Crystal & System & Theory & Remark & Intrinsic E$_c$ from the steepest slope of the path (forward) [MV/cm] & Intrinsic coercive field from max. dE/dP along the path, backward switching [MV/cm] \\
\hline
Pca2₁ Hf$_{0.5}$Zr$_{0.5}$O$_2$ with 6.25% Ba on cation sites, compensated by vacancies on 3.12% of O sites & (111) thin film, in-plane biaxial strain -2%, one Hf$_{15}$Zr$_{15}$Ba$_2$O$_{62}$ quasirandom supercell, homogeneous ferroelectric switching along the Pbcm path in which O²⁻ penetrates the cation planes & DFT-PBEsol & the same calculation in r2SCAN+rVV10 missed its lab check; real films switch at far lower fields & 15.3 & 17.0 \\